orthorhombic B$_{10}$CoSr$_{2}$ (Pbam, no. 55) by r2SCAN -> Sr 4d projected DOS at the Fermi level (states/eV per Sr atom) 0.014, Co 3d projected DOS at the Fermi level (states/eV per Co atom) 0.22, B 2p projected DOS at the Fermi level (states/eV per B atom) 0.007
orthorhombic NNiTi$_{2}$ (Cmcm, no. 63) by r2SCAN -> Ti 3d projected DOS at the Fermi level (states/eV per Ti atom) 0.99, Ni 3d projected DOS at the Fermi level (states/eV per Ni atom) 0.75, N 2p projected DOS at the Fermi level (states/eV per N atom) 0.091
CeZn2Al2 (I4/mmm) by r2SCAN -> Ce 5d projected DOS at the Fermi level (states/eV per Ce atom) 0.61, Ce 4f projected DOS at the Fermi level (states/eV per Ce atom) 0.46, Zn 3d projected DOS at the Fermi level (states/eV per Zn atom) 0.011, Al 3p projected DOS at the Fermi level (states/eV per Al atom) 0.19
Cr2B3 (Cmcm) by r2SCAN -> Cr 3d projected DOS at the Fermi level (states/eV per Cr atom) 0.95, B 2p projected DOS at the Fermi level (states/eV per B atom) 0.083
Fe2AlSi (Pm-3m) by r2SCAN -> Fe 3d projected DOS at the Fermi level (states/eV per Fe atom) 1.13, Al 3p projected DOS at the Fermi level (states/eV per Al atom) 0.094, Si 3p projected DOS at the Fermi level (states/eV per Si atom) 0.084
tetragonal Fe$_{3}$Ir$_{12}$V (P4/mmm, no. 123) by r2SCAN -> V 3d projected DOS at the Fermi level (states/eV per V atom) 0.83, Fe 3d projected DOS at the Fermi level (states/eV per Fe atom) 0.55, Ir 5d projected DOS at the Fermi level (states/eV per Ir atom) 0.78
tetragonal AlSi$_{3}$W$_{2}$ (P4mm, no. 99) by r2SCAN -> W 5d projected DOS at the Fermi level (states/eV per W atom) 0.79, Al 3p projected DOS at the Fermi level (states/eV per Al atom) 0.081, Si 3p projected DOS at the Fermi level (states/eV per Si atom) 0.060
orthorhombic BaNi$_{10}$Y (Pmmm, no. 47) by r2SCAN -> Ba 5d projected DOS at the Fermi level (states/eV per Ba atom) 0.21, Y 4d projected DOS at the Fermi level (states/eV per Y atom) 0.25, Ni 3d projected DOS at the Fermi level (states/eV per Ni atom) 0.75
Hf2Ni3Al5 (Cmc21) by r2SCAN -> Hf 5d projected DOS at the Fermi level (states/eV per Hf atom) 0.69, Ni 3d projected DOS at the Fermi level (states/eV per Ni atom) 0.28, Al 3p projected DOS at the Fermi level (states/eV per Al atom) 0.22
rhombohedral Cu$_{2}$NiSr (R$\bar{3}$m, no. 166) by r2SCAN -> Sr 4d projected DOS at the Fermi level (states/eV per Sr atom) 0.35, Ni 3d projected DOS at the Fermi level (states/eV per Ni atom) 0.66, Cu 3d projected DOS at the Fermi level (states/eV per Cu atom) 0.11
triclinic AgAl$_{3}$Ga$_{3}$ (P$\bar{1}$, no. 2) by r2SCAN -> Ag 4d projected DOS at the Fermi level (states/eV per Ag atom) 0.078, Ga 4s projected DOS at the Fermi level (states/eV per Ga atom) 0.13, Ga 4p projected DOS at the Fermi level (states/eV per Ga atom) 0.23, Al 3p projected DOS at the Fermi level (states/eV per Al atom) 0.23
monoclinic HgTe$_{4}$V$_{2}$ (C2/m, no. 12) by r2SCAN+rVV10 -> Hg 5d projected DOS at the Fermi level (states/eV per Hg atom) 0.012, V 3d projected DOS at the Fermi level (states/eV per V atom) 0.69, Te 5s projected DOS at the Fermi level (states/eV per Te atom) 0.008, Te 5p projected DOS at the Fermi level (states/eV per Te atom) 0.26
monoclinic Au$_{4}$Ba$_{7}$P (Cm, no. 8) by r2SCAN -> Ba 5d projected DOS at the Fermi level (states/eV per Ba atom) 0.77, Au 5d projected DOS at the Fermi level (states/eV per Au atom) 0.023, P 3p projected DOS at the Fermi level (states/eV per P atom) 0.30
tetragonal Cu$_{4}$La$_{3}$O$_{2}$P$_{4}$ (I4/mmm, no. 139) by r2SCAN -> La 5d projected DOS at the Fermi level (states/eV per La atom) 0.13, La 4f projected DOS at the Fermi level (states/eV per La atom) 0.074, Cu 3d projected DOS at the Fermi level (states/eV per Cu atom) 0.19, P 3p projected DOS at the Fermi level (states/eV per P atom) 0.44, O 2p projected DOS at the Fermi level (states/eV per O atom) 0.035
rhombohedral Ag$_{6}$BiCl$_{12}$ (R$\bar{3}$, no. 148) by r2SCAN+rVV10 -> Ag 4d projected DOS at the Fermi level (states/eV per Ag atom) 0.76, Bi 6s projected DOS at the Fermi level (states/eV per Bi atom) 0.025, Bi 6p projected DOS at the Fermi level (states/eV per Bi atom) 0.040, Cl 3p projected DOS at the Fermi level (states/eV per Cl atom) 0.55
monoclinic AgGa$_{11}$In (C2/m, no. 12) by r2SCAN -> Ag 4d projected DOS at the Fermi level (states/eV per Ag atom) 0.065, In 5s projected DOS at the Fermi level (states/eV per In atom) 0.16, In 5p projected DOS at the Fermi level (states/eV per In atom) 0.26, Ga 4s projected DOS at the Fermi level (states/eV per Ga atom) 0.10, Ga 4p projected DOS at the Fermi level (states/eV per Ga atom) 0.28